DFT results

| Compound | Case | Method | Remark | Hirshfeld moment of W [μB] | Net spin moment [μB] |
|---|---|---|---|---|---|
| one W atom on free-standing monolayer 1H-WS2 with a vacancy of one W and three of its S neighbours (cut from the upper face) | at the transition state for passing through | r²SCAN+rVV10 | the spin state depends on the k-mesh; the top is a crossing of two electronic states | 0.00 | 0 |